| formula | space group | method | remark | energy of mixing from Al3Se4 and Al3Te4 in the R-3m structure [meV/atom] |
|---|---|---|---|---|
| Al3TeSe3 | Pm | SG4 | doubtful: it includes the strain energy of another functional's geometry | 23.33 |